Computed values

[PBEsol] SrCl2 in Pnnm: density = 2.691 g/cc, avg. NN distance r_NN = 2.872 angstrom, cell parameter a = 6.629 angstrom, b = 6.645 angstrom, cell length c = 4.442 angstrom, average Sr-site bond length (6 nearest neighbors) = 2.876 angstrom [experiment: SrCl2 (cubic, Fm-3m): density = 3.05 g/cm³]
[PBE] In2Ga in P-62m: density = 6.686 g/cc, avg. NN distance r_NN = 3.131 angstrom, cell parameter a = 8.807 angstrom, cell length c = 3.321 angstrom, mean first-shell distance at the In site = 3.314 angstrom
[rev-vdW-DF2] WMoSe4 in P-6m2: density = 8.019 g/cc, avg. NN distance r_NN = 2.543 angstrom, cell parameter a = 3.303 angstrom, cell length c = 13.06 angstrom, average Se-site bond length (3 nearest neighbors) = 2.543 angstrom
[PBEsol] Hf1 O6 Sr2 Zr1 in Cm: density = 6.432 g/cc, avg. NN distance r_NN = 2.166 angstrom, cell parameter a = 5.836 angstrom, b = 5.811 angstrom, cell length c = 8.236 angstrom, angle between the a and c axes of the conventional cell = 90.33 deg